First-principles data

- wolframite-type InVO4 [P2/c]: DFT-HSE06 theoretical maximum gap around the Fermi energy 3.128 eV, theoretical energy gap between occupied and unoccupied states 3.128 eV
- orthorhombic BaLa2O4 [#63], neutral La vacancy, 28-atom host supercell: DFT-HSE06 theoretical maximum gap around the Fermi energy 3.122 eV, theoretical energy gap between occupied and unoccupied states 0.810 eV, total magnetic moment per cell 3 μB, largest local spin magnetic moment μ_spin 0.690 μB
- TeSe2, nanosheet: HSE12 theoretical maximum gap around the Fermi energy 1.101 eV, theoretical energy gap between occupied and unoccupied states 1.101 eV
- triclinic K2SnSe3 [#2]: DFT-PBEsol theoretical maximum gap around the Fermi energy 1.613 eV, theoretical energy gap between occupied and unoccupied states 1.613 eV